* amorphous indium zinc oxide with an atomic In:Zn ratio of 5:1, In atom (bonded to 5 O at 2.11 to 2.17 Å), quenched sample no. 2, free of defects: LAK on r2SCAN geometries (remark: such values missed their lab check, which had only other elements; a learned potential made the glass) ¹¹⁵In C_Q -164 MHz
* monoclinic ordered Ga0.125Al0.875N [Cm, monoclinic], Bi incorporated on the Ga sublattice (Bi_Ga), ordered phase of the alloy: r2SCAN bismuth Bader net charge at a total defect charge of +2 1.94 e, bismuth Bader net charge at a total defect charge of +1 1.65 e, bismuth Bader net charge at a total defect charge of 0 1.44 e, bismuth Bader net charge at a total defect charge of -1 0.90 e
* loss of one H from AlH2(N(CH3)3)* to form AlH(N(CH3)3)* and H* on nickel (111): harmonic transition-state theory on RPBE//rev-vdW-DF2 log10 k_fwd (s⁻¹) at 200 °C 13.0, log10 k_fwd (s⁻¹) at 300 °C 13.1, log10 k_fwd (s⁻¹) at 400 °C 13.1, log10 k_b (s⁻¹ per site, unit coverages) at 300 °C 11.1
* Ti atom inserted into amorphous Ti42C17N41, geometry-optimized from the largest cavities, site average: r2SCAN (remark: a learned potential made the glass) net Bader charge on Ti in the relaxed resting position 1.85 e, volume assigned to titanium at rest by Bader partitioning of the charge density 8.9 Å3, magnetic moment of Ti at its equilibrium site 0.0 μ_B, separation of the titanium atom from its closest neighbor in the relaxed state 1.96 Å
* elementary step Al(CH3)2Cl* + * → Al(CH3)Cl* + CH3* on Al-terminated Al3Ta(110): optB88-vdW//rev-vdW-DF2 (remark: this method puts whole depositions too far uphill) energy of reaction with all species adsorbed separately 0.23 eV
* Pb-substituted m-phase HfO2 (P21/c) with a Pb cation fraction of 9.38% and a compensating O-vacancy fraction of 4.69%, zero external stress, random alloy modelled by one Hf29Pb3O61 SQS: r2SCAN (remark: not checked against measurements) total energy relative to the ferroelectric orthorhombic phase (Pca21) -16.6 meV per formula unit
* gas-phase dissociation Mg(NH2)(OiPr) → Mg(OiPr) + NH2: r2SCAN-D4//ωB97X-D3(BJ) (remark: not checked against measurements) bond dissociation energy (BDE) at 0 K 3.28 eV
* scission of chemisorbed Rh(CH2CHCH) into adsorbed Rh and adsorbed CH2CHCH on Al/Rh-terminated RhAl(110): harmonic transition-state theory on rev-vdW-DF2 (remark: this method missed its lab check on barriers) log10 k_fwd (s⁻¹) at 200 °C 3.5, log10 k_fwd (s⁻¹) at 300 °C 5.2, log10 k_fwd (s⁻¹) at 400 °C 6.5, log10 k_b (s⁻¹ per site, unit coverages) at 300 °C 11.0